{"formula": "Bi2Ga2Cr", "sg": "Ibam, orthorhombic", "xc": "PBEsol+DMFT", "calculated energy band gap [eV]": 0.00}
{"formula": "Al4Ti2NiRh", "sg": "Imm2, orthorhombic", "xc": "SevenNet-0 (machine-learned potential)", "remark": "doubtful: it relaxed to a cell whose proportions differ from the given one's by over 8%", "atomic volume [Å³ per atom]": 14.5}
{"formula": "HgMgRb2F6", "sg": "Fm-3m, cubic", "xc": "LDA", "atomic volume [Å³ per atom]": 14.9}
{"formula": "Pb2GaFe5", "sg": "I4/mmm, tetragonal", "xc": "PBEsol+DMFT", "calculated energy band gap [eV]": 0.00}
{"formula": "InPd2Sr", "sg": "R-3m, rhombohedral", "xc": "WC", "remark": "doubtful: it includes the strain energy of another functional's geometry", "ΔHf [eV per atom]": -0.64}
{"formula": "ZnIn5", "sg": "Pmma, orthorhombic", "xc": "optPBE-vdW", "DOS within ~0.4 eV of EF [states/eV per atom]": 0.424}
{"formula": "Mg4SSe2Te", "sg": "Aem2", "xc": "HSE06", "strong optical absorption onset E_onset at 10 μm⁻¹ [eV]": 4.703, "power reflection coefficient at 589 nm [%]": 13.76, "optical constant n at 589 nm": 2.179, "extinction coefficient k at 589 nm": 0.000, "optical constant n at 193 nm": 2.572, "extinction coefficient k at 193 nm": 1.770}
{"formula": "HgPbSeTe", "sg": "P4mm, tetragonal", "xc": "r2SCAN", "atomic volume [Å³ per atom]": 29.6}